DFT results

| Crystal | Space group | System | Functional | Remark | Specific surface energy [J/m^2] |
|---|---|---|---|---|---|
| Eu2PdH4 (001) | Pnma, #62 | Eu-terminated, with 2 H beneath | r2SCAN | - | 0.71 |
| Na2PdO3 (001) | C2/m, #12 | terminated by half a layer of Na, with 3 O beneath | r2SCAN | The ionisation energy lies outside the usual range, so it may be wrong | 1.18 |
| In2Te3 | Imm2 | (010) surface, ending in half a plane of Te over Te and In | r²SCAN+rVV10 | - | 0.61 |
| Ba3SrBiO6 (01-12) | R-3, #148 | terminated by half a layer of Ba2Sr2, with O beneath | r2SCAN | - | 0.86 |
| Ni2Si(P2O7)2 (001) | C2/c, #15 | O-terminated, with O and P beneath | r²SCAN+U | - | 1.04 |
| MgIrP (010) | P21/c, #14 | MgIrP-terminated, with MgIrP beneath | r2SCAN | - | 1.18 |
| orthorhombic dicobalt phosphide (101) | - | CoP-terminated, with Co beneath | r2SCAN | - | 1.85 |
| Sm3MnGaS7 (10-10) | P63, #173 | terminated by half a layer of Mn, with 2 S beneath | r2SCAN | - | 0.73 |
| stannic sulfide (210) | Fd-3m, #227 | terminated by 0.5 S (out of SnS2), with SnS1.5 (out of SnS2) and SnS2 beneath | r2SCAN | - | 0.38 |
| MgNb2S4 (130) | Pnnm, #58 | S-terminated, with S and 2 Nb beneath | r2SCAN | - | 1.08 |
| PuMoB4 (010) | Pbam, #55 | terminated by 2 B, with Pu beneath | r2SCAN | - | 2.54 |
| dihafnium sulfide (0001) | P63/mmc, #194 | terminated by half a layer of S, with Hf beneath | r2SCAN | - | 1.47 |